Computed values

formula & space group & case & theory & remark & ΔEf [eV] \\
\hline
AlVC2 & R3m & neutral V vacancy, 28-atom cell, from the pure elements & MACE-MPA-0 (machine-learned potential) & - & 5.15 \\
Ga5AlAs6 & P3m1 & neutral missing Ga atom (v_Ga) (site 2 of 5), 36-atom supercell, referenced to the pure elements & PET-OMat-S (machine-learned potential) & - & 3.12 \\
wurtzite ZnO & - & neutral missing Zn atom (v_Zn), zinc-rich, 36 atoms/cell & PW91 & doubtful: it includes the strain energy of another functional's geometry & 5.80 \\
VPt2Si3 & Pmc2_1 & neutral antisite vanadium on the Si sublattice (9-fold site), 24-atom supercell, referenced to the pure elements & LDA & - & 1.52 \\
GeSi5 & Imm2 & neutral Ge interstitial (Ge_i), germanium-rich, 30 atoms/cell & PBEsol & - & 3.38 \\
Ge2Si & P3m1 & neutral Si vacancy (site 4 of 4), 48-atom cell, Ge-rich & PET-OMat-S (machine-learned potential) & - & 2.35 \\
ordered Hf0.75Zr0.25O2 & I-42m & neutral Hf interstitial (Hf_i), 24-atom supercell, referenced to the pure elements & PBEsol & doubtful & 3.40 \\
ordered In0.5Al0.5P0.5Sb0.5 & R3m & neutral missing P atom (v_P), 28-atom supercell, referenced to the pure elements & PET-OMat-S+D3(BJ) (machine-learned potential) & - & 2.54 \\